Q: What does r2SCAN+rVV10 give for the reaction O-H* + TiCl4 → O-TiCl3* + HCl (first ligand exchange) on amorphous Al2O3 with 7.2 OH/nm² (in-plane supercell area 1.11 nm²) (remark: one patch of a glass that a learned potential made; other bonds change too)?
A: The ZPE shift of the forward reaction barrier, from the adsorbed state is -0.11 eV, the change in the transition-state energy on including ZPE, versus separated reactants is -0.05 eV and the zero-point correction to ΔE_rxn, from the separated reactants to the separated products is -0.10 eV.

Q: What does harmonic transition-state theory on r2SCAN+rVV10//rev-vdW-DF2 give for the decomposition of surface-bound BH3 to surface-bound BH2 and H on Ru(0001) with 11.8 coadsorbed O atoms per nm² (slab cell with a surface area of 1.02 nm²) (remark: the same calculation in rev-vdW-DF2 missed its lab check on clean surfaces' barriers; any barrier to entering the layer is left out)?
A: The log10 γ (reaction probability per gas-phase collision with the surface, no blocking by the layer, 300 °C) is 0.0.

Q: What does r2SCAN+rVV10 give for ZrSSe (S-Zr-Se from the bottom) on ZrS2 at an upper-layer sliding of 5/6 of the long cell diagonal from AbC CbA stacking (AbC AcB at 1/3, sites lettered bottom first, anions capitalized, common strained lattice) (remark: not checked against measurements)?
A: The relative stacking energy (AbC AcB set to zero) is 36.94 meV per unit cell, the interlayer distance between facing atomic planes is 3.341 angstrom and the change in electrostatic potential from the bottom vacuum to the top vacuum is -56.9 mV.

Q: What does r2SCAN on PBEsol geometries give for randomly distributed substitutional Nb on Mo sites in molybdenum (Mo) (Im-3m, #229) (25.0 defects per 100 lattice sites)?
A: The estimated relative weight of Mo states in the Fermi-level PDOS is 76 % and the estimated relative weight of Nb states in the Fermi-level PDOS is 24 %.